Compound	Space group	Method	Formation energy from the elements [eV per atom]	measured
RhAl3	#59	TPSS	-0.57	-
NiNb	P21/m	AM05	-0.18	NiNb (phase not stated): formation enthalpy -45.2 kJ/mol, or -0.234 eV/atom